Simulation summary

LC-ωPBE-D3(BJ)/SMD//B3LYP-D4 gives the aqueous cleavage of the Si-C bond of Si(OH)3-CH3 (a cluster model of a low-k organosilicate) by water (1 further explicit water, in pure water, direct path with no adduct) (remark: this method missed its lab check) a G_rel of the reactant complex (RC) at 25 °C, with the infinitely separated reactants set to zero of 16.2 kJ mol⁻¹, a Gibbs energy of the transition state relative to the separated reactants (Si-O forming, Si-C breaking and H transfer, 25 °C) of 208.1 kJ mol⁻¹ and a Gibbs free energy of the product complex relative to the separated reactants at 25 °C of -68.4 kJ mol⁻¹.